With rev-vdW-DF2, we obtain for Ge2As2Te5 in P-3m1 (P-3m1 order with 29% unlike pairs) a volume of 27.6 Å³/atom.